## ZrGeTe$_4$(110) slab in Cmc2$_1$, slab thickness = 11.5 Å
LDA results
theoretical smallest direct gap: 0.542 eV

## W$_3$Ge$_2$Si$_4$(100) slab in C2/m, slab thickness = 8.0 Å
PBE results
surface energy: 2.0 J/m2

## monoclinic WP$_2$
PBEsol results
density of states within about 0.4 eV of the Fermi level: 0.302 states/eV per atom

## ordered Hf$_{0.75}$Ti$_{0.25}$S$_2$ in P$\bar{3}$m1
r2SCAN results
theoretical band gap: 0.6 eV

## Au2In3Sn in R-3m
SevenNet-l3i5 (machine-learned potential) results
volume: 25 Å³/atom

## HfSSe in P3m1, two-dimensional (2D) nanosheet, number of layers: 1
PBE results
theoretical band gap: 0.7 eV

## Al3GaP4 in P-43m, neutral Al vacancy, 32-atom cell
PBE+D4 results
remark: doubtful: the moment doesn't fit the electron count, so bands are partly filled on this k-mesh
net spin moment of the cell: 1.889 μB
largest spin moment on one atom: 0.383 μB

## ordered Ge$_{0.2}$Si$_{0.8}$C in Imm2, substitutional boron impurity at the silicon site (site 1 of 2), doped with 25% boron
PBE+D3(BJ) results
theoretical widest gap near the Fermi level: 1.141 eV
theoretical gap between filled and empty levels: 0.000 eV

## ordered W$_{0.5}$Mo$_{0.5}$ in Imma
r2SCAN results
lattice constant a: 3.161 Å
lattice constant b: 4.475 Å
lattice constant c: 8.951 Å
density: 14.68 g/cm³
mean distance to the nearest neighbour: 2.739 Å
shortest distance between two atoms: 2.739 Å

## MnP-type NiSi(001) slab in Pnma, slab thickness = 11.2 Å
PBEsol results
density of states within about 0.2 eV of the Fermi level: 0.402 states/eV per atom

## TaPbSe$_2$ in P$\bar{6}$m2
PBE results
remark: doubtful
density of states within about 0.4 eV of the Fermi level: 0.379 states/eV per atom

## TeS$_3$ in Im$\bar{3}$m, substitutional iodine impurity at the tellurium site, on 1 of 8 sublattice sites
PBE results
density of states within about 0.4 eV of the Fermi level: 0.619 states/eV per atom

## ordered W$_{0.5}$Mo$_{0.5}$Si$_2$(100) slab in C2/m, slab thickness = 15.6 Å
PBE results
remark: doubtful: it includes the strain energy of another functional's geometry
surface energy: 2.5 J/m2

## ScCu$_2$InO$_4$ in P$\bar{3}$m1, neutral indium vacancy, 32-atom cell, μ$_i$ = μ$_i$(pure element)
PBE results
remark: doubtful: it includes the strain energy of another functional's geometry
defect formation energy: 5.6 eV

## ordered HfS$_{0.5}$Se$_{1.5}$ in Pm, two-dimensional (2D) nanosheet, 3 ML
LDA results
remark: doubtful
ionization energy: 5.9 eV

## BaSrIn$_2$O$_5$ in Cc, substitutional lanthanum impurity at the barium site, on 1 of 4 sublattice sites
PET-MAD-S 1.6 (machine-learned potential) results
substitution energy: -1.3 eV

## c-Si, phosphorus at a substitutional site, on 1 of 32 sublattice sites
LDA results
remark: doubtful: it includes the strain energy of another functional's geometry
substitution energy: 0.1 eV

## NaNbSeS(11$\bar{2}$0) slab in P$\bar{6}$m2, slab thickness = 5.1 Å
LDA results
work function: 4.2 eV

## SrAg$_4$AsSb in R3m, neutral silver antisite on the arsenic site, 28 atoms/cell
r2SCAN results
density of states within about 0.4 eV of the Fermi level: 0.213 states/eV per atom

## ordered Si$_{0.5}$Ge$_{0.5}$(001) slab in C2/c, 11.1 Å film with H-terminated surfaces
HSE06@PBE results
theoretical smallest direct gap: 1.743 eV

## BAlN$_2$(010) slab in Pmn2$_1$, slab thickness = 15.1 Å
PBEsol results
ionization energy: 4.7 eV

## ZrPtSi$_2$(010) slab in Pmn2$_1$, slab thickness = 11.5 Å
r2SCAN results
work function: 3.7 eV

## hexagonal La2O3 in P-3m1, (11-20) surface, 7.8 Å film
MACE-MPA-0 (machine-learned potential) results
surface energy: 1.0 J/m2

## H-LaBO3 in P21/m, (010) surface, 5.1 Å film
HSE06 results
ionization energy: 7.6 eV

## MgTe3 in P-421m, (100) surface, 15.5 Å film
PBEsol results
remark: doubtful: the gap is so narrow that the bands may be crossed or inverted
theoretical smallest direct gap: 0.210 eV

## Mg2PCl in P-6m2, (11-20) surface, 4.5 Å film
MACE-MPA-0 (machine-learned potential) results
surface energy: 0.3 J/m2

## ordered MoSe$_{0.5}$Te$_{1.5}$ in P3m1, substitutional bismuth impurity at the selenium site, on 1 of 4 sublattice sites
r²SCAN+D3(BJ) results
lattice constant a: 3.506 Å
lattice constant c: 13.73 Å
mean distance from the doped site to its 3 nearest neighbours: 2.813 Å
change in volume per atom: 1.064 %

## ordered Bi$_2$SbTe$_{2.5}$Se$_{0.5}$ in P3m1
HSE06@PBE results
remark: doubtful: the step to a band edge, which was taken from another method's bands, may not hold here
theoretical gap between filled and empty levels: 0.115 eV

## WN(10$\bar{1}$0) slab in P6$_3$mc, slab thickness = 7.5 Å
WC results
theoretical band gap: 0.0 eV

## AlGaO$_3$ in R3c
PBE results
lattice constant a: 4.939 Å
lattice constant c: 13.35 Å

## fluorite-type PtAl$_2$(111) slab, slab thickness = 3.4 Å
revPBE results
work function: 3.9 eV

## InTe in P63/mmc, sheet, 3 layers
r²SCAN+D3(BJ) results
mean distance to the nearest neighbour: 2.813 Å
height between the outermost atoms: 23.48 Å
mean spacing of the layers: 8.969 Å